Computed values

At the PBEsol level, Co_Ni (site 1 of 2) in AgAl4Ni3 [P4/mmm] (1 in 12) shows a density of states within about 0.4 eV of the Fermi energy of 0.394 states/eV per atom.
According to HSE06, Ge3Mo2 [C2/m] has a density of states within about 0.4 eV of the Fermi energy of 0.385 states/eV per atom.
According to HSE12s, BaGaZn3 [I4mm] has a density of states within about 0.4 eV of the Fermi energy of 0.488 states/eV per atom.
According to SCAN+rVV10, Nb2S8TaW [R3m] has a density of states within about 0.4 eV of the Fermi energy of 0.506 states/eV per atom.
At the r2SCAN level, CuNi3V4 [Fmm2] shows a density of states within about 0.4 eV of the Fermi energy of 1.064 states/eV per atom.
According to WC, HfMn2Ru2Ti2Zr [P-4m2] has a density of states within about 0.4 eV of the Fermi energy of 0.833 states/eV per atom, a spin polarization ratio near the Fermi energy of -19.22 %, a highest spin magnetic moment among all atomic sites of 0.369 μB, a spin-orbit-induced magnetic anisotropy energy (positive for an easy axis) of 0.004 meV atom⁻¹, a magnetocrystalline anisotropy energy per unit volume (positive values favor an easy axis) of 0.046 MJ/m³ and an orbital part of the moment on the most strongly magnetic element of 0.015 μB.
At the PBEsol level, Al_Ga in Ga2MoTi3 [P4/mmm] (1 in 8) shows a density of states within about 0.4 eV of the Fermi energy of 0.714 states/eV per atom.
At the PBEsol level, PdPt11Te6 [P1] (far pair) shows a density of states within about 0.4 eV of the Fermi energy of 0.466 states/eV per atom.
At the PBEsol level, Sc_Ta (next to 4 Nb and 4 Ta) in ordered Ta0.6Nb0.4 [I4/mmm] (1 in 15) shows a density of states within about 0.4 eV of the Fermi energy of 1.363 states/eV per atom.
According to HISS, neutral Ti_Pd (site 2 of 4) in Pd9Ti2Y [P4/mmm] (24-atom cell) has a density of states within about 0.4 eV of the Fermi energy of 0.329 states/eV per atom.
According to HSE12s, VCo2Ge [I4/mmm] (remark: doubtful: this method may have relaxed the cell to another structure than the given one) has a density of states within about 0.4 eV of the Fermi energy of 0.232 states/eV per atom, a spin polarization ratio near the Fermi energy of 6.38 % and a highest spin magnetic moment among all atomic sites of 1.776 μB.
According to HSE06, neutral v_Ru in a sheet of Cl4ORuTl (28-atom cell) has a density of states within about 0.4 eV of the Fermi energy of 0.343 states/eV per atom.
At the mBEEF level, Ti substituting for Ta (site 2 of 3) in TaSe2 [P-6m2] (1 in 16) (remark: doubtful: the cells may differ in a second way, such as a distortion that only some of them made, so their differences needn't come from the stated change) shows a density of states within about 0.4 eV of the Fermi energy of 0.576 states/eV per atom.
According to HSE06, a neutral In vacancy in Ni4CuIn [F-43m] (24-atom cell) (remark: not the ground state; doubtful) has a density of states within about 0.4 eV of the Fermi energy of 0.632 states/eV per atom.
According to r2SCAN+rVV10, I substituting for Te (site 3 of 4) in NbMo2Se2Te4 [P3m1] (1 in 16) (remark: doubtful: the cells may differ in a second way, such as a distortion that only some of them made, so their differences needn't come from the stated change) has a density of states within about 0.4 eV of the Fermi energy of 0.400 states/eV per atom.
At the r2SCAN level, CaMgSr [P-1] shows a density of states within about 0.4 eV of the Fermi energy of 1.029 states/eV per atom.
At the HSE06 level, Ag3S3Te [P21/m] shows a density of states within about 0.4 eV of the Fermi energy of 0.181 states/eV per atom.
According to MGGAC, neutral v_Nb (next to 6 Se) in MoNbSSe3 [Pmm2] (24-atom cell) (remark: doubtful: the cell, or its vacuum, may be too small for this result) has a density of states within about 0.4 eV of the Fermi energy of 0.366 states/eV per atom.
According to PBEsol, neutral v_Mo (site 1 of 2) in MoN2Zr [R-3] (48-atom cell) has a density of states within about 0.4 eV of the Fermi energy of 0.333 states/eV per atom.
At the LDA level, Bi_Sn (site 2 of 2) in CuGaO6Sn2 [R3] (1 in 8) shows a density of states within about 0.4 eV of the Fermi energy of 0.493 states/eV per atom.
At the LDA level, AsCu3S4 [P-43m] shows a density of states within about 0.4 eV of the Fermi energy of 0.392 states/eV per atom.
At the r2SCAN level, Sn_Ga in GaLaPd4 [Cmmm] (12.5% Sn) shows a density of states within about 0.4 eV of the Fermi energy of 0.361 states/eV per atom.
At the r2SCAN level, Pd13Tl9 [P-3m1] shows a density of states within about 0.4 eV of the Fermi energy of 0.346 states/eV per atom.
At the PBEsol level, Ga substituting for Co (site 5 of 7) in Co7NiSiGe3 [Pm] (1 in 14) shows a density of states within about 0.4 eV of the Fermi energy of 0.928 states/eV per atom, a spin polarization ratio near the Fermi energy of -7.69 %, a total spin magnetic moment of the cell of 2.115 μB and a highest spin magnetic moment among all atomic sites of 0.417 μB.